DFT results

Crystal, Symmetry, System, Method, Remark, Result
single Ni impurity in organosilicate low-k glass (SiCOH) with one methyl group for each three Si, -, "total cell charge 0, mean over cells of the lowest-energy site", r2SCAN meta-GGA, the glass is a bond-switching model, net atomic charge of Ni from Bader analysis -0.06 e; total spin moment of the cell 0.0 μB
interstitial Ni in borosilicate glass at 4 B : 15 Si, -, "charge state +1, averaged over cells", r2SCAN meta-GGA, the glass is a bond-switching model, Bader atomic charge of Ni at the migration starting point 0.76 e; total magnetization at the starting point of the migration path 1 μB; nearest-neighbor distance of Ni in the initial state of migration 2.03 Å; network deformation energy of the glass in the initial configuration of the diffusion hop 0.59 eV
tungsten, Pm-3n, "Ni diffusion by exchange with a vacancy, substitutional on the W site, paired with V_W", r2SCAN meta-GGA, -, Bader atomic charge of nickel in the transition-state configuration -0.50 e; local magnetic moment on Ni in the transition state 0 μB; V_rel (saddle point) -11.2 Å3; closest Ni-W contact in the saddle-point configuration 2.49 Å
interstitial Ni atom in organosilicate glass (SiCOH) with CH3:Si = 1:1, -, "charge state 0, averaged over cells", r2SCAN meta-GGA, the glass is a bond-switching model, Bader atomic charge of Ni at the migration starting point 0.13 e; total magnetization at the starting point of the migration path 0.0 μB; nearest-neighbor distance of Ni in the initial state of migration 1.72 Å; network deformation energy of the glass in the initial configuration of the diffusion hop 3.99 eV